At the PBEsol on r2SCAN geometries level, slip along [001] on the (110) plane of cubic Al1 Ir1 (Pm$\bar{3}$m, cubic) (3% compressive strain normal to the plane, including the work done against the constant normal stress) (remark: not checked against measurements; the true top may lie between two points) shows a γ$_{usf}$, relaxed parallel as well as perpendicular to the slip plane of 1119 mJ/m².
At the r2SCAN on HSE06 geometries level, the F$_{i}$–V$_{Si}$ center in 4H-SiC (4H structure, Si h-site, defect charge -1, spin state S = 1, approximate point group Cs) shows a spin population summed over all C atoms of 1.85 electrons, a spin population summed over all F atoms of 0.08 electrons and a spin population summed over all Si atoms of 0.07 electrons.
At the r2SCAN-D4//ωB97X-D3(BJ) level, gaseous GeH3(NH2) (name: aminogermane) (remark: not checked against measurements) shows a vertical ionization potential of 9.51 eV and an adiabatic ionisation energy of 8.88 eV.
At the HSE06 level, B$_{i}$ in orthorhombic C1 N4 Si2 (Aea2, orthorhombic) shows a nearest-neighbor B-N distance (charge state +3) of 1.44 angstrom, a nearest-neighbor B-N distance (charge state +1) of 1.32 angstrom, a nearest-neighbor B-N distance (charge state 0) of 1.34 angstrom, a nearest-neighbor B-N distance (charge state -1) of 1.47 angstrom, a nearest-neighbor B-N distance (charge state -2) of 1.48 angstrom and a nearest-neighbor B-C distance (charge state -3) of 1.57 angstrom.
According to rev-vdW-DF2//r2SCAN+rVV10, SOCl$_{2}$ on clean Si(100)-p(2×2) with buckled dimers (molecular adsorption, coverage 0.85 nm⁻²) (remark: the same calculation in r2SCAN+rVV10 missed its lab check; at best metastable, as a reacted form is lower in r2SCAN+rVV10; a bond of the surface opens) has an energy of adsorption, negative when adsorption is favorable of -2.46 eV.
According to PBEsol (partly with r2SCAN force constants) + T-matrix and Boltzmann transport, H$_{i}$ in rhombohedral Ga1 In1 O4 Zn1 (R3m, rhombohedral) (ordered cell, defect charge +1, defect density 1e20 cm⁻³, scattering by free carriers not included) (remark: the same calculation in r2SCAN missed its lab check on dopants that give free carriers; the defect's scattering is probably a little low; the real, disordered material conducts heat much less well; rough, as an atom is too loosely held to be harmonic) has an in-plane (⊥ c) lattice thermal conductivity at 300 K of 18.3 W/(m·K) and a lattice thermal conductivity along the c axis at 300 K of 13.8 W/(m·K).
At the transition-state theory on optB88-vdW//r2SCAN+rVV10 level, the reaction O-H* + HfCpCl3 → O-HfCl3* + CpH (HfCpCl3 = trichloro(cyclopentadienyl)hafnium) on OH-terminated amorphous TiO$_{2}$ (4.1 OH nm⁻²) (surface cell area 1.46 nm², p = 10 Pa) (remark: r2SCAN+rVV10 missed its lab check on sticking probabilities; one patch of a glass that a learned potential made; with estimated vibrations) shows a lg(k/s⁻¹) for the reaction starting from the adsorbed state, 250 °C of 3.5.
According to r2SCAN + T-matrix and Boltzmann transport, N$_{O}$ in wurtzite ZnO (P6$_{3}$mc, hexagonal) (charge -1, defect conc. 1E20 cm-3, w/o free-carrier scattering) (remark: this method missed its lab check on dopants that give free carriers) has an average phonon-defect scattering rate at 1.5 THz due to the mass difference only of 0.00073 ns⁻¹, an average phonon-defect scattering rate at 2 THz due to the mass difference only of 0.0022 ns⁻¹, an average phonon-defect scattering rate at 3 THz due to the mass difference only of 0.018 ns⁻¹ and an average phonon-defect scattering rate at 4 THz due to the mass difference only of 0.016 ns⁻¹.
At the HISS level, O on P's site next to Zn on Ga's site in zinc-blende GaP (F-43m) (net spin 1 μB at charge -1 and 0 μB at charge -2) (remark: one charge is never the lowest (negative U); the pair isn't bound at some charges) shows a ΔQ (-1/-2) of 9.50 amu^½ Å and a maximum atomic displacement between charge states -1 and -2 of 0.96 angstrom.
At the r2SCAN level, TiN (Fm-3m) (under a constant hydrostatic pressure of 8 GPa, in tension along [111], other stresses relaxed, stress and strain counted from the hydrostatic state) (remark: not checked against measurements; in r2SCAN an instability sets in before the peak) shows an ideal tensile strength σ$_{ideal}$ at the first Cauchy stress maximum of 123.1 GPa and a critical engineering strain ε$_{c}$ at peak tensile stress of 42.5 %.
At the B2GP-PLYP-D3(BJ)//ωB97X-D3(BJ) level, gaseous NbO2F (name: fluorodioxoniobium) (remark: not checked against measurements; spin-contaminated) shows a vertical ionization potential of 11.49 eV.
At the HSE06 level, Si on Ga's site in free-standing monolayer GaSe (remark: a lower bound, as the guest's own compounds aren't counted; not checked against measurements) shows an E^f(q = 0) at the Ga-rich limit, Si chemical potential set by bulk Si in the diamond structure of 2.21 eV and an E^f(q = 0) at the Se-rich limit, Si chemical potential set by bulk Si in the diamond structure of 0.79 eV.